With DFT-PBEsol, we obtain for YHf2Zr in No. 25 a lowest optical phonon at the zone centre (negative if imaginary) of 69.70 cm⁻¹.
With DFT-PBEsol, we obtain for Na4H3F in No. 123 ([110]–[001] shear strain: +0.75%) a lowest optical phonon at the zone centre (negative if imaginary) of 100.8 cm⁻¹.
Calculations on InGaPSb in Pmm2 with DFT-PBE yield a lowest optical phonon at the zone centre (negative if imaginary) of 37.76 cm⁻¹.
With MACE-MPA-0+D3(BJ) (machine-learned potential), we obtain for InGa5PAs5 in Cm a lowest optical phonon at the zone centre (negative if imaginary) of 54.86 cm⁻¹.
Calculations on ordered Si0.5Ge0.5 in No. 194 with DFT-PBEsol yield a lowest optical phonon at the zone centre (negative if imaginary) of 59.14 cm⁻¹.
With PET-MAD-S 1.6 (machine-learned potential), we obtain for In2NP in P3m1 (+1.5% shear strain between [1-100] and [0001]) a lowest optical phonon at the zone centre (negative if imaginary) of 69.14 cm⁻¹.
Calculations on ordered ZnSe0.5Te0.5 in No. 160 ((0001)-plane biaxial strain: +1.5%) with DFT-PBEsol yield a lowest optical phonon at the zone centre (negative if imaginary) of 44.54 cm⁻¹.
With r2SCAN+rVV10, we obtain for BN in P-6m2 a lowest optical phonon at the zone centre (negative if imaginary) of 55.06 cm⁻¹.